crystal	symmetry	case	measured	theory	remark	result
BaIn2O4	R-3m	-	-	HSE06+D3	-	cell length a 3.841 Å; length of lattice vector c 27.91 Å; volumetric mass density 6.021 g/cm3; avg. NN distance rNN 2.108 Å; d_min(Ba–first shell) 2.630 Å; maximum distance from Ba to its first-shell neighbors 2.630 Å
tetramanganese nitride	Pm-3m	uniaxial strain ∥ [111]: -0.8%	unstrained Mn4N (Pm-3m): density = 6.789 g/cm³ (X-ray density); unstrained Mn4N (ε, cubic perovskite type, Pm-3m): a = 3.868 Å (powder, Debye-Scherrer X-ray diffraction)	DFT (PBEsol)	doubtful	cell length a 3.685 Å; volumetric mass density 7.760 g/cm3; avg. NN distance rNN 1.993 Å; d_min(Mn–first shell) 1.842 Å; maximum distance from Mn to its first-shell neighbors 2.614 Å; strain averaged over the two transverse directions 0.219 %